DFT results

When CsH (Fm-3m) is measured, the band gap is 4.4 eV (at zero pressure). Calculations on the (10-10) surface of CsH [P63/mmc] (18.6 Å film) with DFT-LDA yield a calculated lowest direct band-gap energy E<sub>dir</sub> of 1.327 eV.